DFT results

According to DFT (r2SCAN), cubic Co2TaMg (space group Fm-3m) has a σ_abs/V for a small spherical nanoparticle in water at λ = 400–700 nm of 9.0 μm²/μm³ and a σ_abs/V for a small spherical nanoparticle in water at λ = 700–1350 nm of 4.2 μm²/μm³.
According to DFT (r2SCAN), tetragonal InRu5Ta4 (space group P4/mmm) has a σ_abs/V for a small spherical nanoparticle in water at λ = 400–700 nm of 7.5 μm²/μm³ and a σ_abs/V for a small spherical nanoparticle in water at λ = 700–1350 nm of 5.6 μm²/μm³.
At the DFT (r2SCAN) level, cubic Al2IrV (space group Fm-3m) shows a σ_abs/V for a small spherical nanoparticle in water at λ = 400–700 nm of 14 μm²/μm³ and a σ_abs/V for a small spherical nanoparticle in water at λ = 700–1350 nm of 13 μm²/μm³.
According to DFT (r2SCAN), tetragonal Rh4Ca2GeAs3 (space group P-4m2) has a σ_abs/V for a small spherical nanoparticle in water at λ = 400–700 nm of 26 μm²/μm³ and a σ_abs/V for a small spherical nanoparticle in water at λ = 700–1350 nm of 5.8 μm²/μm³.
At the DFT (r2SCAN) level, orthorhombic AlGaY (space group Pnma) shows a σ_abs/V for a small spherical nanoparticle in water at λ = 400–700 nm of 12 μm²/μm³ and a σ_abs/V for a small spherical nanoparticle in water at λ = 700–1350 nm of 5.3 μm²/μm³.
At the DFT (r2SCAN) level, tetragonal ordered LaPd2Sb0.5As1.5 (space group P-4m2) shows a σ_abs/V for a small spherical nanoparticle in water at λ = 400–700 nm of 18 μm²/μm³ and a σ_abs/V for a small spherical nanoparticle in water at λ = 700–1350 nm of 8.5 μm²/μm³.
At the DFT (r2SCAN) level, tetragonal InHfSc (space group I4mm) shows a σ_abs/V for a small spherical nanoparticle in water at λ = 400–700 nm of 13 μm²/μm³ and a σ_abs/V for a small spherical nanoparticle in water at λ = 700–1350 nm of 5.2 μm²/μm³.
According to DFT (r2SCAN), hexagonal InMgGe (space group P-62m) has a σ_abs/V for a small spherical nanoparticle in water at λ = 400–700 nm of 7.7 μm²/μm³ and a σ_abs/V for a small spherical nanoparticle in water at λ = 700–1350 nm of 2.7 μm²/μm³.
According to DFT (r2SCAN), layered perovskite Sr2RuO4 (space group I4/mmm) has a σ_abs/V for a small spherical nanoparticle in water at λ = 400–700 nm of 6.5 μm²/μm³ and a σ_abs/V for a small spherical nanoparticle in water at λ = 700–1350 nm of 14 μm²/μm³.
According to DFT (r2SCAN), rhombohedral GaRhRu2Sc4 (space group R-3m) has a σ_abs/V for a small spherical nanoparticle in water at λ = 400–700 nm of 17 μm²/μm³ and a σ_abs/V for a small spherical nanoparticle in water at λ = 700–1350 nm of 5.4 μm²/μm³.
At the r2SCAN+rVV10 level, C24H24Cl6Sb (space group P-1) shows a σ_abs/V for a small spherical nanoparticle in water at λ = 400–700 nm of 2.5 μm²/μm³ and a σ_abs/V for a small spherical nanoparticle in water at λ = 700–1350 nm of 0.39 μm²/μm³.
According to DFT (r2SCAN), monoclinic Rh2Ba2Ge (space group C2/c) has a σ_abs/V for a small spherical nanoparticle in water at λ = 400–700 nm of 17 μm²/μm³ and a σ_abs/V for a small spherical nanoparticle in water at λ = 700–1350 nm of 5.6 μm²/μm³.
At the DFT (r2SCAN) level, orthorhombic Zn6Mg3Ba2 (space group Cmmm) shows a σ_abs/V for a small spherical nanoparticle in water at λ = 400–700 nm of 24 μm²/μm³ and a σ_abs/V for a small spherical nanoparticle in water at λ = 700–1350 nm of 4.8 μm²/μm³.
At the DFT (r2SCAN) level, Sr5In5Si (space group P-6m2) shows a σ_abs/V for a small spherical nanoparticle in water at λ = 400–700 nm of 19 μm²/μm³ and a σ_abs/V for a small spherical nanoparticle in water at λ = 700–1350 nm of 4.2 μm²/μm³.
According to DFT (r2SCAN), tetragonal Zn12CuHf3 (space group P4/mmm) has a σ_abs/V for a small spherical nanoparticle in water at λ = 400–700 nm of 17 μm²/μm³ and a σ_abs/V for a small spherical nanoparticle in water at λ = 700–1350 nm of 4.7 μm²/μm³.
According to DFT (r2SCAN), tetragonal MgGd2Ge2 (space group P4/mbm) has a σ_abs/V for a small spherical nanoparticle in water at λ = 400–700 nm of 11 μm²/μm³ and a σ_abs/V for a small spherical nanoparticle in water at λ = 700–1350 nm of 4.4 μm²/μm³.
At the DFT (r2SCAN) level, monoclinic Ag7Te2S2 (space group C2/m) shows a σ_abs/V for a small spherical nanoparticle in water at λ = 400–700 nm of 9.1 μm²/μm³ and a σ_abs/V for a small spherical nanoparticle in water at λ = 700–1350 nm of 8.5 μm²/μm³.
At the DFT (r2SCAN) level, tetragonal Sn2AlAuBa (space group I4mm) shows a σ_abs/V for a small spherical nanoparticle in water at λ = 400–700 nm of 15 μm²/μm³ and a σ_abs/V for a small spherical nanoparticle in water at λ = 700–1350 nm of 5.4 μm²/μm³.
At the DFT (r2SCAN) level, ErAl2Ge2 (space group P-3m1) shows a σ_abs/V for a small spherical nanoparticle in water at λ = 400–700 nm of 11 μm²/μm³ and a σ_abs/V for a small spherical nanoparticle in water at λ = 700–1350 nm of 7.6 μm²/μm³.
According to DFT (r2SCAN), cubic Rh2Zr4N (space group Fd-3m) has a σ_abs/V for a small spherical nanoparticle in water at λ = 400–700 nm of 13 μm²/μm³ and a σ_abs/V for a small spherical nanoparticle in water at λ = 700–1350 nm of 5.6 μm²/μm³.
According to DFT (r2SCAN), Ba2AgO2Cl2 (space group I4/mmm) has a σ_abs/V for a small spherical nanoparticle in water at λ = 400–700 nm of 7.9 μm²/μm³ and a σ_abs/V for a small spherical nanoparticle in water at λ = 700–1350 nm of 20 μm²/μm³.
At the DFT (r2SCAN) level, tetragonal In2Zn2Sr (space group I4/mmm) shows a σ_abs/V for a small spherical nanoparticle in water at λ = 400–700 nm of 15 μm²/μm³ and a σ_abs/V for a small spherical nanoparticle in water at λ = 700–1350 nm of 7.1 μm²/μm³.
At the DFT (r2SCAN) level, La8PtCu2 (space group C2/m) shows a σ_abs/V for a small spherical nanoparticle in water at λ = 400–700 nm of 20 μm²/μm³ and a σ_abs/V for a small spherical nanoparticle in water at λ = 700–1350 nm of 3.8 μm²/μm³.
According to DFT (r2SCAN), Nb3AlN (space group Cmcm) has a σ_abs/V for a small spherical nanoparticle in water at λ = 400–700 nm of 12 μm²/μm³ and a σ_abs/V for a small spherical nanoparticle in water at λ = 700–1350 nm of 4.5 μm²/μm³.